Computed values

harmonic transition-state theory on rev-vdW-DF2 gives the reaction Al(CH3)2Cl* + ScBr3* → Al(CH3)2BrCl* + ScBr2* on Al/Sc-terminated Al3Sc(111) (remark: this method missed its lab check on barriers; a lower path, on which other bonds change too, may exist; only an estimate, as no saddle converged) a log₁₀(k1/s⁻¹), forward step, per site with θ = 1 for each adsorbed reactant, T = 200 °C of -1.6, a log₁₀(k1/s⁻¹), forward step, per site with θ = 1 for each adsorbed reactant, T = 300 °C of 1.0, a log₁₀(k1/s⁻¹), forward step, per site with θ = 1 for each adsorbed reactant, T = 400 °C of 2.9 and a log10 kb (s⁻¹ per site, unit coverages) at 300 °C of 10.0.
r2SCAN+rVV10//rev-vdW-DF2 gives Ru(CH₃)Cl₃* → RuCl₃* + CH₃* on Ru(0001) (remark: the same calculation in rev-vdW-DF2 missed its lab check; further bonds break past the saddle) an activation energy from the adsorbed reactant of 0.50 eV.
RPBE on r2SCAN+rVV10 geometries predicts that one Zn atom on a free-standing pristine MoS₂ monolayer with the trigonal prismatic 1H structure (remark: not checked against measurements) has a through-sheet diffusion barrier from where the atom lands of 6.06 eV.
scalar-relativistic Hartree-Fock predicts that the isolated neutral Mg–Cs diatomic system (lowest-energy state found, with respect to the isolated atoms) (remark: not checked against measurements) has a two-body interaction energy at 1.1 Å separation of 91.03 eV, a two-body interaction energy at 1.2 Å separation of 66.62 eV, a two-body interaction energy at 1.3 Å separation of 49.52 eV, a two-body interaction energy at 1.4 Å separation of 36.97 eV, a two-body interaction energy at 1.5 Å separation of 27.62 eV and a two-body interaction energy at 1.6 Å separation of 20.70 eV.